We ran rev-vdW-DF2//r2SCAN+rVV10 on the reaction HfCp(NMe2)3 → Hf(C5H5)(NMe2)2* + NMe2* (HfCp(NMe2)3 = (cyclopentadienyl)tris(dimethylamido)hafnium) on bare Ru(0001) (1.01 nm² cell) (remark: not checked against measurements) and found that its adsorbed-product state energy with respect to the isolated reactants is -2.09 eV.
We ran r2SCAN on r2SCAN+rVV10 geometries on the reaction Ti-O + H2O → Ti-OH + H-O of one molecule with one Ti-O bond in TiO2 glass (min. found across such bonds) (remark: the same calculation in r2SCAN+rVV10 missed its lab check on reaction energies; a learned potential made the glass; the search is unsure in glasses with a metal; the attacked bond doesn't fully break) and found that its reaction energy relative to the gas-phase molecule and the pristine glass (negative = exothermic) is -0.59 eV.
We ran r2SCAN+rVV10//rev-vdW-DF2 on the reaction TaHCp2* → TaCp2* + H* on Si-terminated TaSi2(10-12) (remark: this method puts whole depositions too far uphill) and found that its reaction energy at infinite separation of the adsorbed species is 0.12 eV.
We ran r2SCAN+rVV10//rev-vdW-DF2 on the elementary step HF* → F* + H* on C/Mo(110) (C precoverage 11.6 nm⁻²) (surface cell area 1.12 nm²) (remark: not checked against measurements; the surface itself rearranges; the layer rearranges into a lower form than its reference; an adsorbed state may be short-lived; the layer has a lower arrangement that the search missed; the search may have missed a lower arrangement of the layer; may include a further rebuilding of the surface) and found that its reaction energy at infinite separation of the adsorbed species is -1.90 eV.
We ran optB88-vdW//r2SCAN+rVV10 on the reaction Ru(tmm)(CO)3 → Ru(tmm)(CO)2* + CO (Ru(tmm)(CO)3 = tricarbonyl(trimethylenemethane)ruthenium) on amorphous SiO2 functionalized with 4.1 Si-CH3 groups per square nanometer (1.45 nm² supercell) (remark: not checked against measurements; may include the release of crowding strain; one patch of a glass that a learned potential made; the slab may have a lower form) and found that its adsorbed-product state energy with respect to the isolated reactants is 0.67 eV, its E(separated products) − E(separated reactants) is 0.97 eV and its energy of desorption of the volatile product is 0.31 eV.
We ran r2SCAN+rVV10 on the reaction MoO2Cl2 → MoOCl2* + O* on Si(100)-(2×1), with one H on each dimer atom (1.18 nm² cell) (remark: not checked against measurements; the path was followed in a higher electronic state) and found that its E(adsorbed products) − E(separated reactants), with the surface annealed is -1.03 eV.
We ran RPBE//rev-vdW-DF2 on the reaction TiCpCl2* → TiCpCl* + Cl* on Al-terminated Al3Ti(110) (remark: this method puts whole depositions too far uphill) and found that its reaction energy at infinite separation of the adsorbed species is 0.15 eV.
When the surface step TaHCl4* + H* ⟶ TaCl4* + H2* on Al3Ta(110) terminated by Al is calculated with r2SCAN+rVV10//rev-vdW-DF2 (remark: this method puts whole depositions too far uphill; the program warned about an electronic state), the reaction energy at infinite separation of the adsorbed species is -0.30 eV.
We ran rev-vdW-DF2//r2SCAN+rVV10 on the reaction MoCl4* + H2 → MoHCl3* + HCl on Cu2O(100) with 5.6 bridging OH per nm² (a model of copper's native oxide), carrying the product of O-H* + MoCl5 → O-MoCl4* + HCl (1.43 nm² supercell) (remark: not checked against measurements) and found that its adsorbed-product state energy with respect to the isolated reactants is 1.07 eV, its E(separated products) − E(separated reactants) is 1.31 eV and its energy of desorption of the volatile product is 0.24 eV.
When the decomposition of chemisorbed or physisorbed SiClF to surface-bound SiF and Cl on Si/Ti-terminated Ti5Si3(0001) is calculated with rev-vdW-DF2 (remark: not checked against measurements; the program warned about an electronic state), the reaction energy at infinite separation of the adsorbed species is -0.88 eV.
We ran r2SCAN+rVV10//rev-vdW-DF2 on the breakup of surface-bound TaNCl into surface-bound TaCl and N fragments on (10-11)-oriented, N-terminated epsilon-phase TaN (remark: this method puts whole depositions too far uphill) and found that its reaction energy at infinite separation of the adsorbed species is 1.03 eV.
When the decomposition of chemisorbed or physisorbed CH3CCHCCH to surface-bound CH2CCHCCH and H on Co/Si-terminated CoSi(100) is calculated with r2SCAN+rVV10//rev-vdW-DF2 (remark: not checked against measurements; the slab's lower magnetic state isn't used), the reaction energy at infinite separation of the adsorbed species is 0.58 eV.
When the reaction 2 P (top layer) → P2(g) + a dimer vacancy (desorption of a group V dimer) at the two atoms of one dimer (bare P and bare P) on clean Si(001)-2×1, strained by +3.0% in its plane, with its top layer of P (2.51 nm² surface cell) is calculated with r2SCAN+rVV10 (remark: not checked against measurements; for the first to leave a perfect terrace), the reaction energy ΔEr to the isolated products is 5.12 eV.
When the reaction SiClCH2CHCH2* → CH2CHCH2* + SiCl* on Si-terminated IrSi(011) (axes b < a < c) is calculated with RPBE//rev-vdW-DF2 (remark: not checked against measurements), the reaction energy at infinite separation of the adsorbed species is -0.11 eV.
We ran rev-vdW-DF2//r2SCAN+rVV10 on the reaction [C5H9O2]* + Hf(NMe2)4 → NMe2* + [C5H9O2]Hf(NMe2)3* (Hf(NMe2)4 = tetrakis(dimethylamido)hafnium) at a full inhibitor layer of pivalic acid (bound by tBuCOOH → C5H9O2* + ½ H2; 3.4 per nm²), less one molecule per cell, on clean Cu(111) surface (1.48 nm² supercell) (remark: not checked against measurements; a product has no bond to the surface, and might desorb) and found that its adsorbed-product state energy with respect to the isolated reactants is -1.29 eV.
When the reaction Si-O + H2 → Si-H + H-O of one molecule with one Si-O bond in HfSiO4 glass (scission of one typical 1.65 Å bond, first shell of attacked Si: 4 O, of departing O: 1 Si + 2 Hf, O-centered angles involving this bond 95° and 127°) is calculated with rev-vdW-DF2 on r2SCAN+rVV10 geometries (remark: the same calculation in r2SCAN+rVV10 missed its lab check on reaction energies; a learned potential made the glass; other bonds change too; the search is unsure in glasses with a metal), the reaction energy relative to the gas-phase molecule and the pristine glass (negative = exothermic) is 1.45 eV.